Task: estimate the r2SCAN result for Al2Ta3C5 (space group C2/m).
Answer: mean Al-site bond distance (CN = 6) 2.186 Å

Q: What does r2SCAN give for Sc3AlN4 (space group C2/m)?
A: The mean Al-site bond distance (CN = 6) is 2.162 Å.

Task: estimate the PBEsol result for YAlSi2O7 (space group #5).
Answer: mean Al-site bond distance (CN = 6) 1.937 Å

Q: What does PBEsol give for ScAlN2 (space group C2/m)?
A: The mean Al-site bond distance (CN = 6) is 2.098 Å.

Task: estimate the PBEsol result for scandium aluminum nitride (Sc4Al3N7) (space group #8).
Answer: mean Al-site bond distance (CN = 6) 2.123 Å

Task: estimate the PBEsol result for ScCu3Al2O6 (space group C2/m).
Answer: mean Al-site bond distance (CN = 6) 1.921 Å

Task: estimate the r2SCAN result for YAlTaNbO8 (space group #3).
Answer: mean Al-site bond distance (CN = 6) 1.973 Å

Q: What does r2SCAN give for scandium aluminum tantalum oxide (ScAlTa2O8) (space group #3)?
A: The mean Al-site bond distance (CN = 6) is 1.944 Å.